Sr2MnZnO2Se2 [P3m1] by PBEsol => net magnetization 0.62 μB per atom
Ba2Co3Pb4Rh3 [P6/mmm, #191], 2/2 SL by HISS => net magnetization 0.55 μB per atom
MgCdCo2Ni2In2 [P-4m2], 1 + 1 superlattice by HSE06 => net magnetization 0.42 μB per atom
CrCu2SbTe4 [R-3m, #166], 2/2 SL by PBEsol => net magnetization 0.38 μB per atom
Fe2GeMn2Sc4Si3 [Pm, #6], 4/4 SL by PBEsol => net magnetization 0.40 μB per atom
Cd2CoCu3Mg2 [P4/mmm, #123], 2/2 SL by r2SCAN-L (remark: doubtful: differences from other cells or methods may come from unequal k-meshes, smearings or other settings) => net magnetization 0.16 μB per atom
Fe2CoPt [P-6m2] by PBEsol => net magnetization 1.85 μB per atom
Heusler AlCo2Nb by SCAN => net magnetization 0.50 μB per atom; vs observed: saturation moment per atom 0.338 μB (at 4.2 or 5 K)
AgAuTi2 [Pmm2, #25], 3/3 SL by LDA (remark: doubtful: the result may owe much to the strain of another method's geometry) => net magnetization 0.33 μB per atom
S4VZn2 [I-4, #82] by optB88-vdW => net magnetization 0.14 μB per atom
Co3Fe3Ni2 [P2/m, #10], 1/1 SL by LAK => net magnetization 1.92 μB per atom
Co3GaZr4 [P4/mmm, #123] by r2SCAN => net magnetization 0.44 μB per atom